Calculated properties

| Crystal | Symmetry | Case | Functional | Result | experiment |
|---|---|---|---|---|---|
| Sn2S3Se | Cm | sheet, 1 layer | r2SCAN+rVV10 | m_h* (harmonic average over directions) 0.466 m0 | - |
| zinc blende InN(110) surface | - | 8.9 Å film | PBE+D4 | electron affinity χ 4.8 eV | InN (P63mc): electron affinity 5.7 eV |
| NiAs-type SbNi | - | - | GGA-PBE | average DOS within approximately ±0.4 eV of the Fermi level 0.521 states/eV per atom | - |
| Ni4AuCuSn2 | R-3m | Al substituting for Sn, 1 in 8 | r2SCAN meta-GGA | average DOS within approximately ±0.4 eV of the Fermi level 0.524 states/eV per atom | - |